formula  symmetry  functional  result
W2As4Te3Se  R3m  HSE06  calculated least direct gap 1.34 eV; calculated band gap with spin-orbit coupling 0.78 eV
monoclinic NaMgAuSnO4  P21/c  HSE06  calculated least direct gap 1.66 eV
tetragonal MgAl2SnN4  I-4  HSE06  calculated least direct gap 3.39 eV
monoclinic Sr2TaN3  C2/c  HSE06  calculated least direct gap 3.54 eV; calculated band gap with spin-orbit coupling 3.50 eV